Computed values

compound & symmetry & case & functional & remark & result \\
\hline
Cu$_8$Si & I4/mmm, No. 139 & - & r²SCAN & - & resistivity at 300 K 4.9 μΩ cm \\
α-Li$_2$Te$_2$O$_5$ & - & - & r2SCAN+rVV10 & - & vibrational free energy (50 K) 66 meV/atom; vibrational free energy (100 K) 64 meV/atom; vibrational free energy (200 K) 54 meV/atom; vibrational free energy (298 K) 36 meV/atom; vibrational free energy (600 K) -54 meV/atom; vibrational free energy (1000 K) -228 meV/atom \\
ordered Mg$_{0.75}$Zn$_{0.25}$Zr$_3$ & P4/mmm, No. 123 & - & r²SCAN & - & resistivity at 300 K 110.0 μΩ cm \\
BaPt$_2$S$_4$ & P2$_1$/m, No. 11 & - & r2SCAN with spin–orbit coupling & The undoped crystal's own electrons and holes change the coefficient by 10 μV/K or more up to 10¹⁸ per cm³ at 900 K, and the second set's often at heavier doping and lower temperature too. Those values hang on the gap, and on giving electrons and holes the same relaxation time. r2SCAN usually makes a gap too narrow. HSE06 gives these bands a gap of 2.12 eV & undoped Seebeck coefficient with scattering by density of states (900 K) -749 μV/K \\
Mg2B24C & P-4n2 & - & r²SCAN & - & mean linear thermal expansion at 300 K 4.1 ppm/K; mean linear thermal expansion from 300 to 1000 K 6.9 ppm/K; fully quasi harmonic thermal expansion at 300 K 4.1 ppm/K; mean Gruneisen parameter at 300 K 1.00; thermal pressure at 300 K 2.5 MPa/K; zero point swelling 1.30 % of volume \\
Ba$_2$CrWO$_6$ & I4/mmm, No. 139 & - & r2SCAN+U & - & mean on site force constant (Ba) 99 N/m; mean on site force constant (Cr) 192 N/m; mean on site force constant (W) 593 N/m; mean on site force constant (O) 186 N/m \\
Ca$_6$SeS$_5$ & C2/m, No. 12 & 300 K & r²SCAN & - & lattice thermal conductivity 10 W/(m K); isotopically pure lattice thermal conductivity 11 W/(m K); lattice thermal conductivity in 100 nm grains 6.1 W/(m K); lattice thermal diffusivity 6.3 mm²/s; isochoric heat capacity 1.63 MJ/(m³ K); heat capacity weighted anharmonic linewidth percent of frequency 0.72 \\
Ba$_2$Zr$_7$O$_{16}$ & R-3, No. 148 & 600 K & r²SCAN & - & lattice thermal conductivity (a) 2.6 W/(m K); lattice thermal conductivity (b) 2.6 W/(m K); lattice thermal conductivity (c) 3.2 W/(m K) \\